r2SCAN predicts that MgPdO<sub>3</sub> (R3c) has a highest LO frequency of the IR-active modes of 654 1/cm.

r2SCAN and r2SCAN+rVV10 gives γ-Zr(H<sub>2</sub>PO<sub>4</sub>)(PO<sub>4</sub>)·2H<sub>2</sub>O a highest LO frequency of the IR-active modes of 3621 1/cm.

r2SCAN and r2SCAN+rVV10 gives InTeBr (P2<sub>1</sub>/c) a highest LO frequency of the IR-active modes of 224 1/cm.

r2SCAN+U and HSE06 gives BaFe2F8 (C2) a highest LO frequency of the IR-active modes of 612 1/cm.

r2SCAN and r2SCAN+rVV10 gives ordered Cd<sub>0.5</sub>Zn<sub>0.5</sub>Te (Cm) a highest LO frequency of the IR-active modes of 193 1/cm.

r2SCAN predicts that Bi(SO4)F (C2/m) has a highest LO frequency of the IR-active modes of 1291 1/cm.

r2SCAN and r2SCAN+rVV10 predicts that CsYZnTe<sub>3</sub> (Cmcm) has a highest LO frequency of the IR-active modes of 203 1/cm.

r2SCAN and r2SCAN+rVV10 gives zinc hexafluoroarsenate (P-1) a highest LO frequency of the IR-active modes of 790 1/cm.

r2SCAN and r2SCAN+rVV10 predicts that kesterite Ag<sub>2</sub>ZnSnTe<sub>4</sub> has a highest LO frequency of the IR-active modes of 190 1/cm.

r2SCAN gives β-sodium disulfide (P6<sub>3</sub>/mmc) a highest LO frequency of the IR-active modes of 280 1/cm.

r2SCAN gives M-dysprosium niobate a highest LO frequency of the IR-active modes of 844 1/cm.

r2SCAN predicts that Na<sub>2</sub>B<sub>2</sub>Se<sub>7</sub> (C2/c) has a highest LO frequency of the IR-active modes of 679 1/cm.